Simulation summary

GFN1-xTB (tight binding) gives Al3GaP3As (space group Amm2, #38) an energy of mixing from Ga4P3As and Al4P3As in the Amm2 structure of -31.80 meV/atom.